Simulation summary

| Formula | Space group | Theory | Incompressibility [GPa] |
|---|---|---|---|
| HgPtCl6 | C2/m | rVV10 | 25 |
| Cu$_{2}$Ru$_{3}$TaTi$_{4}$ | R3m, rhombohedral | GGA-PBEsol | 203 |
| CsI$_{2}$Li | P4/nmm, tetragonal | PBEsol+SOC | 12 |
| CdSn7O8 | Amm2 | rVV10 | 37 |
| AlCuTe$_{2}$ | P3m1, trigonal | GGA-PBEsol | 55 |
| TiTa2V3C3 | P3m1 | PET-MAD-S 1.6 (machine-learned potential) | 204 |
| FeCo3Sn4 | Im-3m | SevenNet-0 (machine-learned potential) | 143 |
| In$_{3}$PSb$_{2}$ | Cm, monoclinic | MACE-MPA-0 (machine-learned potential) | 45 |